DFT results

| Crystal | Symmetry | Case | Method | Remark | Result |
|---|---|---|---|---|---|
| Ga2AlAs3 | P31m | - | GAM | doubtful: it includes the strain energy of another functional's geometry | formation enthalpy -0.12 eV/atom |
| CuMnSnSe4 | Imma | neutral Mn vacancy, 28-atom cell | DFT-LDA | - | DOS near E_F (about ±0.4 eV) 0.492 states/eV per atom; spin polarization near the Fermi level 8.60 %; net spin magnetic moment per cell 9.232 μB; largest single-site spin moment (m_max) 3.574 μB |